Computed values

Within PBE, Na3RbF4 in Imma (Imma order with 50% unlike pairs) (remark: doubtful) is found to have an average nearest-neighbor distance of 2.419 Å.
Within PBEsol, ordered In₀.₅Al₁.₅O₃ in Cm, monoclinic (-2.25% biaxial strain in the (100) plane, other dimensions held) is found to have an average nearest-neighbor distance of 1.800 Å, a shortest center-to-vertex distance in the Al coordination polyhedron of 1.738 Å and a first-shell Al bond distance (max.) of 2.007 Å.
Within PBE, OsBC in P6̄m2, hexagonal (on the lattice of CoBC) is found to have an average nearest-neighbor distance of 1.850 Å and a mean distance between the osmium site and the 12 closest atoms of 2.390 Å.
Within PBE, rock-salt calcium selenide in Fm3̄m, cubic (+1.5% uniaxial strain along [110], other dimensions held) is found to have an average nearest-neighbor distance of 2.981 Å, a shortest center-to-vertex distance in the Se coordination polyhedron of 2.981 Å and a first-shell Se bond distance (max.) of 3.004 Å.